Calculated properties

| Formula | Space group | System | Theory | Remark | Result |
|---|---|---|---|---|---|
| monoclinic Bi2Sb4S3Te6 | Cm, No. 8 | 2D sheet, 2-layer | HLE16 | doubtful | electron affinity χ 5.48 eV |
| tetragonal Ta2Se | P4/nmm, No. 129 | Zr-for-Ta substitution (14-fold site), 1-in-16 replacement | rMS-RPBEl | doubtful: it includes the strain energy of another functional's geometry | substitution energy E_sub 0.17 eV |
| orthorhombic MgS | Pmmn, No. 59 | Bi-for-Mg substitution (site 2 of 2), 1-in-24 replacement | LDA | doubtful | calculated widest band gap in the vicinity of the Fermi level 1.343 eV |
| monoclinic TlIn3Sc4O8 | Pm, No. 6 | - | SevenNet-l3i5+D3(BJ) (machine-learned potential) | - | polycrystalline transverse sound velocity 1.773 km s⁻¹; Debye temperature derived from elastic moduli 229.1 K |
| triclinic Na4TiO4 | P-1, No. 2 | - | PBE0 | - | calculated widest band gap in the vicinity of the Fermi level 5.693 eV; calculated HOMO-LUMO gap 5.693 eV |
| EuC2 | I4/mmm | (100) surface, 5.7 Å film | r2SCAN | - | specific surface energy 1.13 J/m² |
| tetragonal YFe2GeP | I4mm, No. 107 | (100) surface plane, 3.9 Å thick | PBEsol | - | mean NN distance 2.334 Å; z_max − z_min of the slab's atomic positions 3.379 Å; smallest interatomic separation 2.226 Å |
| Nb2V2C3 | C2/m | - | vdW-DF2 | doubtful: it includes the strain energy of another functional's geometry | heat of formation -0.54 eV per atom |